First-principles data

With r2SCAN, we obtain for Pd6In2Sb [P-62m] an absorption cross section per unit volume of a small sphere in water from 400 to 700 nm of 21 μm²/μm³ and an absorption cross section per unit volume of a small sphere in water from 700 to 1350 nm of 6.1 μm²/μm³.